Calculated properties

[r2SCAN meta-GGA] Mn replacing Si at the Σ11 (113)[1-10] STGB in fluorite-structure NiSi2, substituting on the most compressed Si site, one solute atom per 0.72 nm² (remark: not checked against measurements): bulk-to-segregation-site energy difference for the solute, substitutional in bulk NiSi2 as reference (negative = exothermic segregation) = 0.33 eV
[RPBE] Cu_Ni substitutional defect at the coincidence interface of NiSi2(111) terminated by Si and TiN(111) terminated by Ti, one solute atom per 0.88 nm², matched at 7:12 surface cells, rotated by 10.9°, TiN strained by -2.8% and -2.8% (remark: not checked against measurements; an idealized interface, with no sites tried inside the TiN): lowest segregation energy, referenced to a substitutional site in bulk NiSi2 (negative values favour segregation) = -0.60 eV